Computed values

tetragonal Sc3Ru2Al(110) in P4/mmm, no. 123, 6.9 Å thin film by DFT (r2SCAN) => surface energy per unit area 1.9 J m-2
monoclinic Ca2RuIrO6 in C2/m, no. 12 by DFT (LDA) => total magnetic moment per atom 0.0 μ_B/atom
ilmenite-type ZnSnO3 in R-3, Be substituting for Sn, 1 in 8 by PBEsol+U => total magnetization of the cell 1.999 μ_B, maximum site-projected spin moment 0.304 μ_B
trigonal ordered Hf0.6Zr0.4S1.8Se0.2 in P3m1, no. 156, P_S (site 7 of 9), 1 of 27 replaced by r2SCAN+rVV10 (remark: doubtful: it includes the strain energy of another functional's geometry) => substitutional energy 3.1 eV
2H delafossite CuAlO2(10-10), 12.3 Å thin film by DFT (r2SCAN) => surface energy per unit area 1.1 J m-2
orthorhombic CoCuAgAl2 in Cmcm, no. 63 by DFT (LDA) => near-Fermi-level density of states (DOS, window half-width ≈ 0.4 eV) 0.798 states/eV per atom, spin polarization near the Fermi level -54.67 %, maximum site-projected spin moment 1.537 μ_B
cubic Ti4MnSe8(001) in F-43m, no. 216, 15.5 Å thin film by DFT (r2SCAN) (remark: doubtful) => WF 5.0 eV
hexagonal Au5Cu(10-10) in P-62m, no. 189, 8.5 Å thin film by DFT (r2SCAN) => WF 5.0 eV